optB86b-vdW predicts that a carbon atom occupying a nitrogen lattice site (CN) (site 2 of 4) in GeSi2N4 in P2_1/m, No. 11 (6.25% C substitution) has a net spin moment of the cell of 1 μB and a largest spin moment on one atom of 0.347 μB.
PBE+D3(BJ) predicts that the (100) surface of ordered Ge0.5Si0.5O2 in Pmn2_1, No. 31 (8.3 Å slab) (remark: doubtful: it includes the strain energy of another functional's geometry) has a surface energy of 2.38 J/m2.
DFT-r2SCAN predicts that the (010) surface of MoW2GeSi5 in Cm, No. 8 (9.1 Å slab) (remark: doubtful: it includes the strain energy of another functional's geometry) has a surface energy of 2.25 J/m2.
LAK gives the (10-10) surface of hexagonal Na3Bi in P63/mmc (9.4 Å film) (remark: doubtful: it includes the strain energy of another functional's geometry) a surface energy of 0.59 J/m2.
DFT-PBEsol predicts that a silver atom occupying a nickel lattice site (AgNi) in NiPd in C2/m, No. 12 (12.5% Ag substitution) has a lattice constant a of 8.802 Å, a lattice constant b of 2.684 Å, a lattice constant c of 4.507 Å, a mean distance from the doped site to its 12 nearest neighbours of 2.661 Å and a change in volume per atom of 3.083 %.
r2SCAN+rVV10 predicts that a neutral molybdenum vacancy (VMo) (site 3 of 3) in ReMo3Te8 in Pmm2, No. 25 (24-site supercell) has a mean outward shift of the defect site's first shell of neighbours of -0.070 Å and a largest shift of a host atom of 0.230 Å.
DFT-PBEsol gives Mg2SnSiN4 in Pc a mean electronic relative permittivity of 5.189 and a long-wavelength refractive index (mean over directions) of 2.278.
DFT (LDA) gives a chlorine atom occupying an iodine lattice site (Cl_I) in VInP2I2 in P-6m2, No. 187 (1 out of 8) a substitution energy of -0.62 eV.
MACE-MPA-0 (machine-learned potential) gives PtAl2Th in Cmcm, No. 63 an elastic Debye temperature of 247.5 K.
LAK gives the (110) surface of SnNiHf half-Heusler (10.8 Å slab) (remark: doubtful: it includes the strain energy of another functional's geometry) a surface energy of 1.89 J/m2.
rVV10 gives a sheet of Bi5SbTe9 in Cm, No. 8 (2 layers thick) a theoretical smallest direct gap of 0.512 eV.
DFT-PBEsol gives the (001) surface of SnSTe in F-43m, No. 216 (5.6 Å slab) a work function of 4.74 eV.